Computed values

We ran r2SCAN on Fe2Pd9Sn in P4/mmm and found that its mean Bader charge (Fe) is 0.85 e, its mean Bader charge (Pd) is -0.28 e and its mean Bader charge (Sn) is 0.87 e.
When H4Np2S in R-3m, No. 166 is calculated with r2SCAN, the mean Bader charge (Np) is 1.82 e, the mean Bader charge (H) is -0.60 e and the mean Bader charge (S) is -1.27 e.
We ran r2SCAN on BaIn2Mg6 in P4/mmm, No. 123 and found that its mean Bader charge (Ba) is 1.20 e, its mean Bader charge (Mg) is 0.52 e and its mean Bader charge (In) is -2.18 e.
We ran r2SCAN+rVV10 on Br5ClCs2Zr in I4mm, No. 107 and found that its mean Bader charge (Cs) is 0.86 e, its mean Bader charge (Zr) is 2.31 e, its mean Bader charge (Br) is -0.67 e and its mean Bader charge (Cl) is -0.70 e.
We ran r2SCAN on AlPt2SbZr2 in I-42d, No. 122 and found that its mean Bader charge (Zr) is 1.76 e, its mean Bader charge (Pt) is -2.48 e, its mean Bader charge (Al) is 1.62 e and its mean Bader charge (Sb) is -0.18 e.
When O4PbW-III in P2_1/c, No. 14 is calculated with r2SCAN, the mean Bader charge (Pb) is 1.53 e, the mean Bader charge (W) is 3.07 e and the mean Bader charge (O) is -1.15 e.
When BaCaSe2 in R-3m is calculated with r2SCAN+rVV10, the mean Bader charge (Ba) is 1.41 e, the mean Bader charge (Ca) is 1.52 e and the mean Bader charge (Se) is -1.47 e.
We ran r2SCAN+U on Co3Na4O8Pa in C2/m, No. 12 and found that its mean Bader charge (Na) is 0.86 e, its mean Bader charge (Co) is 1.45 e, its mean Bader charge (Pa) is 2.81 e and its mean Bader charge (O) is -1.33 e.
When FeNiTi2 in P4/mmm, No. 123 is calculated with r2SCAN, the mean Bader charge (Ti) is 1.28 e, the mean Bader charge (Fe) is -1.19 e and the mean Bader charge (Ni) is -1.37 e.
When Pt4Sn12Bi in Im-3 is calculated with r2SCAN, the mean Bader charge (Pt) is -1.23 e, the mean Bader charge (Sn) is 0.40 e and the mean Bader charge (Bi) is 0.08 e.
When KAgP2O6 in P21/c is calculated with r2SCAN, the mean Bader charge (K) is 0.90 e, the mean Bader charge (Ag) is 0.73 e, the mean Bader charge (P) is 3.85 e and the mean Bader charge (O) is -1.56 e.
We ran r2SCAN+rVV10 on Br5CdRbSr in C2/c, No. 15 and found that its mean Bader charge (Rb) is 0.87 e, its mean Bader charge (Sr) is 1.59 e, its mean Bader charge (Cd) is 1.04 e and its mean Bader charge (Br) is -0.70 e.
When Br4STl6 in P4/mnc, No. 128 is calculated with r2SCAN+rVV10, the mean Bader charge (Tl) is 0.61 e, the mean Bader charge (S) is -0.98 e and the mean Bader charge (Br) is -0.66 e.
When Ag2BaS2SiTe2 in C2, No. 5 is calculated with r2SCAN+rVV10, the mean Bader charge (Ag) is 0.24 e, the mean Bader charge (Ba) is 1.47 e, the mean Bader charge (Si) is 1.93 e, the mean Bader charge (Te) is -0.65 e and the mean Bader charge (S) is -1.29 e.
We ran r2SCAN on Au2Cu in C2/m, No. 12 and found that its mean Bader charge (Cu) is 0.33 e and its mean Bader charge (Au) is -0.16 e.
When Ac2BiLiO6 in P2_1/c, No. 14 is calculated with r2SCAN, the mean Bader charge (Li) is 0.91 e, the mean Bader charge (Bi) is 2.52 e, the mean Bader charge (Ac) is 2.29 e and the mean Bader charge (O) is -1.34 e.